Calculated properties

## amorphous SiO₂ with a surface OH density of 4.1 nm⁻², surface O atom (bonded to Si, and to Mo of the adsorbate; accepting 2 H bonds from O; 0.4 Å below the adsorbate-free surface's top heavy atom) beside reacted Mo(NMe2)4 (turned into C8H25MoN4 (with H from the slab, on O)), coverage 0.69 per nm²
r²SCAN on r²SCAN+rVV10 geometries results
remark: one small patch, and a learned potential made the glass; the surface is metastable, as it has a lower form; other products may be lower
Bader effective charge of oxygen in the ground state: -1.51 e
Bader charge on O in the core-hole state, including the charge of the hole: -0.88 e

## alpha-Al₂O₃ [R3̄c, #167], Ge_Al–Si_Al pair, charge -2, atom: O with 1 Si at 1.63 Å and 2 Al at 1.84 to 1.86 Å, 1.6 Å from the defect
r²SCAN results
ground-state partial charge on oxygen from Bader analysis: -1.67 e
O Bader charge variation ΔQ with respect to the perfect lattice: 0.01 e

## clean Cu(111), O atom (in Cl3MoO; bonded to Mo, and to Cu of the surface) of reacted MoOCl4 (split into Cl3MoO (on Cu) and Cl (on Cu)), coverage 1.14 per nm²
r²SCAN on r²SCAN+rVV10 geometries results
remark: other products may be lower
Bader effective charge of oxygen in the ground state: -0.83 e
Bader charge on O in the core-hole state, including the charge of the hole: -0.61 e
adsorbate's uptake of Bader electrons in response to core ionisation (overstates the charge transfer): 0.89

## hydroxylated monoclinic HfO₂(1̄11) surface (2.3 terminal OH/nm², 2.3 bridging OH/nm²), surface O atom (bonded to H and Hf, and to Hf of the adsorbate; 0.3 Å above the adsorbate-free surface's top heavy atom) beside the adsorbed product of the step O-HfI3* + H2O → O-HfI2(OH)* + HI (earlier: HfI4 binds at O-H and loses I as HI), coverage 0.76 per nm²
r²SCAN on r²SCAN+rVV10 geometries results
remark: the product may have lower forms
Bader effective charge of oxygen in the ground state: -1.30 e
Bader charge on O in the core-hole state, including the charge of the hole: -0.82 e

## bixbyite In₂O₃, Va_O defect, charge +2, atom: O with 4 In at 2.06 to 2.43 Å, 2.8 Å from the defect
r²SCAN results
ground-state partial charge on oxygen from Bader analysis: -1.28 e
O Bader charge variation ΔQ with respect to the perfect lattice: 0.01 e

## bare, unpassivated (001) surface of the monoclinic polymorph of ZrO₂, surface O atom (bonded to 2 Zr; 0.2 Å below the surface's top heavy atom; one of 8 alike)
r²SCAN on r²SCAN+rVV10 geometries results
remark: the surface is metastable, as it has a lower form
Bader effective charge of oxygen in the ground state: -1.28 e
Bader charge on O in the core-hole state, including the charge of the hole: -0.78 e
peak-to-peak variation of the initial-state oxygen 1s shift among like atoms: 0.06 eV

## rutile SnO₂, Al_Sn–Va_O pair, charge +1, atom: O with 1 Al at 1.77 Å and 2 Sn at 2.05 Å, 1.8 Å from the defect
r²SCAN results
ground-state partial charge on oxygen from Bader analysis: -1.41 e
O Bader charge variation ΔQ with respect to the perfect lattice: -0.12 e

## Mo(110) with half a monolayer of O adsorbed at three-fold hollows in a (2×1) pattern, surface O atom (bonded to 3 Mo, and to Si of the adsorbate; 0.3 Å above the adsorbate-free surface's top heavy atom) beside reacted SiF4 (split into F3Si (on O) and F (on Mo)), coverage 0.89 per nm²
r²SCAN on r²SCAN+rVV10 geometries results
remark: other products may be lower
Bader effective charge of oxygen in the ground state: -1.44 e
Bader charge on O in the core-hole state, including the charge of the hole: -0.90 e